First-principles data

fcc Ir in Fm-3m, cubic, Fe_Ir center by r²SCAN (remark: the same calculation in PBEsol missed its lab check) => isotropic elastic dipole (positive for lattice expansion) -3.4 eV
MgO in Fm-3m, Nb on Mg's site, in its lowest form at each charge by DD-r2SCAN (remark: not checked against measurements) => principal value of the isotropic elastic dipole tensor, P, for q = +3 and E_F = E_VBM (positive = expansive) 12.8 eV
β-NiAl, Fe_Ni center by GGA-PBEsol (remark: not checked against measurements) => isotropic elastic dipole (positive for lattice expansion) -0.7 eV
diamond-cubic Ge in Fd-3m, Cr on Ge's site, in its lowest form at each charge by r²SCAN => triply degenerate eigenvalue of the elastic dipole tensor (q = 0, > 0 for dilatation of the crystal) 0.9 eV
3C-SiC, Al_Si center, ground-state structure at each charge state q by DD-r2SCAN (remark: not checked against measurements) => principal value of the isotropic elastic dipole tensor, P, for q = -1 and E_F = E_VBM (positive = expansive) 5.6 eV
B2 RuAl, Al_Ru center by r²SCAN (remark: not checked against measurements) => isotropic elastic dipole (positive for lattice expansion) 4.3 eV
cubic BN, Mn_B center, ground-state structure at each charge state q by HSE (remark: not checked against measurements) => principal value of the isotropic elastic dipole tensor, P, for q = -1 and E_F = E_VBM (positive = expansive) 29.5 eV
ZB GaAs, Mg_Ga center, ground-state structure at each charge state q by DD-r2SCAN => principal value of the isotropic elastic dipole tensor, P, for q = -1 and E_F = E_VBM (positive = expansive) 3.3 eV
B1 ZrN, Y_Zr center by GGA-PBEsol (remark: not checked against measurements) => isotropic elastic dipole (positive for lattice expansion) 6.5 eV
NiSi₂ in Fm-3m, cubic, Al_Ni center by RPBE (remark: not checked against measurements) => isotropic elastic dipole (positive for lattice expansion) 11.3 eV
osbornite (TiN), Al_Ti center by r²SCAN (remark: not checked against measurements) => isotropic elastic dipole (positive for lattice expansion) -3.6 eV
zinc-blende AlAs in F-43m, As on Al's site, in its lowest form at each charge by r²SCAN (remark: not checked against measurements) => principal value of the isotropic elastic dipole tensor, P, for q = +2 and E_F = E_VBM (positive = expansive) 1.4 eV
diamond cubic Si, Se_Si center, ground-state structure at each charge state q by DD-r2SCAN => principal value of the isotropic elastic dipole tensor, P, for q = +1 and E_F = E_VBM (positive = expansive) 3.3 eV
diamond (C), Os_C center, ground-state structure at each charge state q by DD-r2SCAN => triply degenerate eigenvalue of the elastic dipole tensor (q = 0, > 0 for dilatation of the crystal) 40.5 eV
L12 Al₃Sc, Y_Sc center by r²SCAN (remark: not checked against measurements) => isotropic elastic dipole (positive for lattice expansion) 4.8 eV
face-centered cubic Pt, Nb_Pt center by GGA-PBEsol (remark: this method missed its lab check) => isotropic elastic dipole (positive for lattice expansion) 2.6 eV
rock salt TiC in Fm-3m, cubic, Pd_Ti center by r²SCAN (remark: not checked against measurements) => isotropic elastic dipole (positive for lattice expansion) 1.5 eV
zinc-blende SiGe in F-43m, C on Si's site, an ordered alloy, in its lowest form at each charge by r²SCAN (remark: the same atoms are lower as another defect; not checked against measurements) => triply degenerate eigenvalue of the elastic dipole tensor (q = 0, > 0 for dilatation of the crystal) -11.6 eV
Ag in Fm-3m, Mn on Ag's site by r²SCAN (remark: the same calculation in PBEsol missed its lab check) => isotropic elastic dipole (positive for lattice expansion) -0.7 eV
fcc Ni, vanadium on a lattice site by GGA-PBEsol (remark: the same calculation in RPBE missed its lab check) => isotropic elastic dipole (positive for lattice expansion) 1.8 eV
Cu in Fm-3m, Y on Cu's site by r²SCAN (remark: the same calculation in PBEsol missed its lab check) => isotropic elastic dipole (positive for lattice expansion) 17.0 eV
Nb in Im-3m, cubic, Si_Nb center by RPBE (remark: the same calculation in PBEsol missed its lab check) => isotropic elastic dipole (positive for lattice expansion) -6.0 eV
face-centered cubic Au, Fe_Au center by RPBE (remark: the same calculation in PBEsol missed its lab check) => isotropic elastic dipole (positive for lattice expansion) -3.1 eV
3C-GaP, Ti_Ga center, ground-state structure at each charge state q by r²SCAN (remark: not checked against measurements) => principal value of the isotropic elastic dipole tensor, P, for q = +1 and E_F = E_VBM (positive = expansive) 3.3 eV
fcc Rh, Ag_Rh center by r²SCAN (remark: the same calculation in PBEsol missed its lab check) => isotropic elastic dipole (positive for lattice expansion) 5.5 eV
Al in Fm-3m, cubic, Si_Al center by r²SCAN (remark: the same calculation in PBEsol missed its lab check) => isotropic elastic dipole (positive for lattice expansion) -1.4 eV
W in Im-3m, Al on W's site by RPBE (remark: the same calculation in PBEsol missed its lab check) => isotropic elastic dipole (positive for lattice expansion) -2.4 eV